Task: estimate the PET-OMat-S (machine-learned potential) result for HfNb$_{2}$MoO$_{6}$ (hafnium niobium molybdenum oxide) (R3) (at the lattice parameters of HfV$_{2}$MoO$_{6}$).
Answer: lowest optical phonon at the zone centre (negative if imaginary) 88.48 cm⁻¹